Computed values

NaAgF₂ (#194), neutral Ag vacancy (VAg), 32-atom cell by DFT (r2SCAN) -> net spin moment of the cell 1 μB, largest spin moment on one atom 0.495 μB
In₅GaS₈ (#82), neutral In vacancy (VIn) (6-fold site), 28-atom cell, from the pure elements by hybrid DFT (HSE06) (remark: doubtful: it includes the strain energy of another functional's geometry) -> defect formation energy -0.70 eV